Computed values

Compound  Space group  Case  experiment  Method  Remark  Result
Pb2ZrTiO6  Pmm2  N on the O site (next to 2 Zr), doped with 16.7% nitrogen  -  GGA-PBE  doubtful  lattice constant c 4.360 Å; change in volume per atom 0.460 %
GaBSb2  R3m  Ge substituting for Sb (next to 1 B and 3 Ga), 12.5% Ge  -  r²SCAN  doubtful  lattice constant c 19.98 Å
InCu3O2  R-3m  -  -  GGA-PBEsol  -  lattice constant c 9.729 Å
MoO3-II  -  F on the O site (site 2 of 3), doped with 16.7% fluorine  -  r2SCAN+rVV10  doubtful  lattice constant c 7.135 Å
K2PbPBr  Cmmm  -  -  GGA-PBE  doubtful: the k-mesh, or the interpolation on it, may be too coarse  lattice constant c 5.279 Å; density 3.580 g/cm³; mean distance to the nearest neighbour 2.974 Å
rhombohedral KNbO3  -  Cl on the O site, doped with 8.33% chlorine  -  GGA-PBE  -  lattice constant c 7.251 Å; mean distance from the doped site to its nearest neighbour 2.575 Å; change in volume per atom 8.235 %
InGaZnO4  R3m  Hg on the Ga site, 1 in every 4 substituted  -  GGA-PBEsol  doubtful  lattice constant c 25.69 Å
MoSSe  P-3m1  Sb substituting for Se, 1 in 8  -  PBE+D3(BJ)  doubtful  lattice constant c 12.42 Å
Sr2FeO3F  P4/nmm  N on the O site (next to 1 Fe), doped with 16.7% nitrogen  -  GGA-PBE  doubtful  lattice constant c 13.29 Å
trigonal Te  -  substitutional P, doped with 11.1% phosphorus  -  PBE+D3(BJ)  -  lattice constant c 5.719 Å; mean distance from the doped site to its 2 nearest neighbours 2.608 Å; change in volume per atom -6.686 %
CSi3  P-4m2  Al on the Si site (next to 2 C), 1 in every 24 substituted  -  GGA-PBEsol  -  lattice constant c 5.142 Å; mean distance from the doped site to its 2 nearest neighbours 2.040 Å; change in volume per atom -1.675 %
buetschliite (K2CaC2O6)  -  Ba on the K site, 1 in every 8 substituted  -  GGA-PBE  doubtful  lattice constant c 18.70 Å
LiOH  P4/nmm  -  a = 3.55, c = 4.33 Å (PH4I type (B10))  rev-vdW-DF2  doubtful  lattice constant c 4.272 Å
BaSnF4  P4/nmm  -  c = 11.336 Å (tetragonal, powder, prepared by dry reaction at high temperature, X-ray diffraction)  PBE+D3(BJ)  doubtful  lattice constant c 10.89 Å
Se  Pbam  substitutional Cl, 1 in every 32 substituted  -  GGA-PBE  -  lattice constant c 2.751 Å; mean distance from the doped site to its nearest neighbour 2.603 Å; change in volume per atom 1.109 %
MoNbTe4  P-6m2  W on the Mo site, 1 in every 4 substituted  -  rev-vdW-DF2  doubtful  lattice constant c 13.82 Å